First-principles data

[HISS] self-trapped holes (a peroxide at charge +2) in amorphous InGaZnO4 of low density (5.24 g/cm³), on atoms within a few Å of an O site at the top of the valence band, originally bonded to Ga at 1.88 Å, Zn at 1.90 Å, In at 2.06 Å, Fermi level at the conduction band minimum, against the perfect film (remark: a learned potential made the glass; not checked against measurements, and a related check on crystals missed; a single hole may be bound too weakly; one site in one model): formation energy of the defect in the +1 charge state = 2.14 eV
[rev-vdW-DF2] C–H activation step C5H6(a) → C5H5(a) + H(a) on molybdenum (111): dTS(C-H), breaking bond = 1.50 Å, ν‡ (magnitude of the imaginary frequency, fixed slab) = 988 cm-1, transition-state net Bader charge of the adsorbate = -0.99 e, zero-point energy correction to the forward activation energy = -0.16 eV
[HISS] Ge dangling bond back-bonded to three Ge atoms near the GeO2/Ge(001) interface, 1.5 Å into the Ge from interface 2 (remark: one site in one model; the same calculation in HSE06 failed its lab check on Si and SiC): thermodynamic charge-state transition energy (0/-1) from the top of the germanium valence band = 0.27 eV
[ωB97M-V//r²SCAN+rVV10] RuO4 adsorbed on hydroxylated m-HfO2(-111), 2.3 terminal + 2.3 bridging OH nm⁻², coverage 0.76 per nm², intact (remark: not checked against measurements): Ead (negative values indicate attraction to the surface) = -1.13 eV
[r²SCAN (VASP)] Ge (space group Fd-3m, No. 227), As_Ge at the (111) intrinsic stacking fault, charge 0, with its carrier, as in a heavily doped crystal, relative to its site in the bulk (remark: not checked against measurements): site energy at 0.4 Å from the fault center (hexagonal stacking) = -0.052 eV, site energy at 2.9 Å from the fault center (hexagonal stacking) = -0.029 eV, site energy ΔE in a cubic (ABC) stacking environment, 3.7 Å from the central plane of the planar defect = -0.037 eV, site energy ΔE in a cubic (ABC) stacking environment, 10.3 Å from the central plane of the planar defect = -0.005 eV
[LAK with a full core hole on r²SCAN geometries] amorphous 10:1:1 indium-gallium-zinc oxide, O atom (of a hydroxyl; neighbours In at 2.24 Å (which has 6 O), In at 2.28 Å (6 O), In at 2.36 Å (6 O); H at 0.974 Å; 0.97 Å from the defect) at interstitial H (charge +1; as a hydroxyl; nearest metals In at 2.5 Å, In at 2.6 Å, In at 2.7 Å, In at 2.9 Å and In at 3.1 Å), 1 eV broadening, energy scale calibrated to ZnO's measured peak (remark: not checked against measurements; a learned potential made the glass; includes a lasting rearrangement of the glass): O K-edge peak absorption cross section (single peak) = 1.62 Mb
[r²SCAN] cubic BAs, fluorine in an interstitial position: fluorine Bader net charge at a total defect charge of +1 = -0.85 e, fluorine Bader net charge at a total defect charge of 0 = -0.88 e, fluorine Bader net charge at a total defect charge of -1 = -0.84 e
[r²SCAN+rVV10//rev-vdW-DF2] B(ads) as an atomic adsorbate on Al-terminated Al3Ta(110) (remark: the same calculation in rev-vdW-DF2 missed its lab check): formation energy with BH3(g) and H2(g) as reference states = 0.64 eV
[rev-vdW-DF2//r²SCAN+rVV10] atomic Cl adsorbed on bare amorphous Al2O3, coverage 0.90 per nm² (remark: not checked against measurements; one small patch, and a learned potential made the glass): Ead (negative values indicate attraction to the surface) = -1.73 eV, adsorption energy referenced to half a gas-phase Cl2 molecule = -0.32 eV
[r²SCAN+rVV10] GaCl3 on partially silylated alpha-cristobalite SiO2(101) with 2.4 OSiMe3 and 2.4 OH per nm², coverage 0.61 per nm², intact (remark: distant slab atoms move, so it may depend on the cell's size; one of several forms of this termination): min. d(Ga–O), adsorbate Ga to surface O = 2.02 Å, shortest O-H···Cl hydrogen bond length, from surface H to acceptor Cl = 2.54 Å, maximum adsorption-induced Ga–Cl bond length change = 0.049 Å
[optB88-vdW//rev-vdW-DF2] the reaction SiH2OH* → SiHOH* + H* on Ru(10-11) (remark: the same calculation in rev-vdW-DF2 missed its lab check; the barrier may be far too high, as the path may not begin at the reactant's lowest pose): activation barrier relative to the adsorbed reactant = 0.42 eV
[ωB97M-V//r²SCAN+rVV10] β-Si3N4(0001) bearing 6.0 NH2 groups and 6.0 NH groups per nm², reaction N-HfCl3* + NH3 → N-HfCl2(NH2)* + HCl (co-reactant's ligand exchange; following N-H* + HfCl4 → N-HfCl3* + HCl; the grafted Hf is bonded to one N and three NH2 of the surface), 1.50 nm² cell (remark: r2SCAN+rVV10 missed its lab check on barriers): energy barrier measured from the adsorbed state = 1.33 eV, ETS − E(separated reactants) = 0.83 eV, ΔE‡_rev (referenced to an intermediate) = 0.98 eV, maximum uphill energy along the full pathway through desorption, from any state to any later one = 1.71 eV
[ωB97M-V//ωB97X-D3(BJ)] electron-induced cleavage of a free Ru(C2H4)(CO)3 molecule into neutral Ru(CO)3, the C2H4⁺ fragment ion and 2 outgoing electrons (remark: not checked against measurements): 0 K thermochemical limit for the reaction = 11.67 eV
[B2GP-PLYP-D3(BJ)//ωB97X-D3(BJ)] gas-phase dissociation TiMeCl3 → TiMeCl2 + Cl (remark: not checked against measurements): bond dissociation energy (BDE) at 0 K = 4.33 eV
[PBEsol ΔSCF on HSE06 geometries] SiO2 on (001)-oriented Si0.75Ge0.25 strained to match the silicon lattice, Ge atom (bonded to 2 Si at 2.41 to 2.53 Å and 1 Ge at 2.44 Å; 2.0 Å from the defect's centre; 5.8 Å into the Si0.75Ge0.25 from the interface) at a Si vacancy (charge 0; 4.8 Å into the Si0.75Ge0.25 from the interface) in a stack (remark: atoms' shifts narrowly missed their lab check; one small model of the interface; the alloy is an ordered stand-in): Ge 2p BE shift vs. the same atom without the defect = -0.11 eV, Ge 2p initial-state shift referenced to the same atom without the defect = 0.08 eV, final-state contribution to the Ge 2p core-level shift relative to the same atom without the defect = -0.19 eV
[harmonic transition-state theory on r²SCAN+rVV10//rev-vdW-DF2] C–H activation step C5H6(a) → C5H5(a) + H(a) on nickel (111) (remark: the same calculation in rev-vdW-DF2 missed its lab check on barriers): lg(k_fwd/s⁻¹) at 200 °C = 12.1, lg(k_fwd/s⁻¹) at 300 °C = 12.3, lg(k_fwd/s⁻¹) at 400 °C = 12.4, lg(k_rev/s⁻¹) at 300 °C, site-normalised, unit coverages = 4.9, log10 of the reactive sticking coefficient at 300 °C = 0.0